Crystal; Symmetry; Theory; Thermal expansion along c at 300 K by a learned potential [10⁻⁶/K]
Ru₁₅IrSi₁₆; Fm-3m, #225; a learned potential, quasi-harmonic to first order, on a structure that the potential relaxed and DFT didn't; 8.0
La3AsS2; I4/mmm; a learned potential, quasi-harmonic to first order, on a structure that the potential relaxed and DFT didn't; 8.9